Computed values

Formula  Space group  Method  Remark  Bulk modulus K [GPa]  observed
Na3Sc2AlSb3H3  R3  HSE06  doubtful: the cell is unstable against strain in DFT  39  -
B1 YAs  -  PET-OMAD-S (machine-learned potential)  -  87  -
SnVS4  P2/m  rVV10  -  43  -
Zr4InN2S  P-6m2  SevenNet-0 (machine-learned potential)  -  142  -
TaW₂B₆  R-3m  PBEsol  -  323  -
MgPtCuIn  F-43m  PET-OMAD-S (machine-learned potential)  -  114  -
InGa₃P₂Sb₂  P-4m2  PBEsol  -  61  -
RuNiGaAl  Pmmm  PBEsol  -  202  -
SiGe₁₃  I-4m2  PBEsol  -  69  -
KSnF3  P21/m  PET-MAD-S 1.6+D3(BJ) (machine-learned potential)  -  23  -
CaInMnF₆  P312  SevenNet-l3i5 (machine-learned potential)  doubtful: it relaxed to a cell whose proportions differ from the given one's by over 8%  52  -
Zr₂MnCo₆Sn₃  Immm  PBEsol  -  176  -
NbRhSi  F-43m  SevenNet-l3i5+D3(BJ) (machine-learned potential)  -  221  -
HgTlF₆  P-1  rVV10  -  30  -
BaNiZnAl₂  I4mm  PET-OMat-S (machine-learned potential)  -  46  -
YHfCu₂  P4/mmm  PBEsol  -  100  -
BaTcN₃  Cmcm  SevenNet-l3i5 (machine-learned potential)  -  61  -
ordered Zr₃In₀.₅Al₀.₅  Pm-3  PBEsol  -  105  -
Hg3ZnSe2Te2  R3m  PET-OMat-S (machine-learned potential)  -  39  -
Be2Al2Si2P5N  P1  PBEsol  -  102  -
La2P  I41/amd  GAM  -  36  -
cassiterite (SnO₂)  -  r²SCAN  -  208  bulk modulus 205 GPa
RuWP₂  P6₃/mmc  PET-OMat-S (machine-learned potential)  -  212  -
HfW₂VC₄  P4/mmm  PET-MAD-S 1.6 (machine-learned potential)  -  293  -